When rhombohedral CaO$_6$PbSrZr in R3, #146 is calculated with PBEsol, the conduction-band effective mass is 0.60 m_0.